DFT results

[r2SCAN] BeB2C2 (space group Cc): r2SCAN electronic dielectric constant = 7.26
[r2SCAN] MoZnB (space group Cmcm): V/N = 11.6 Å³/atom
[r2SCAN+U] KCr2F6 (space group P-1): V/N = 14.9 Å³/atom
[r2SCAN] Cr₂MnCoP₂ (space group P2₁/m): V/N = 11.7 Å³/atom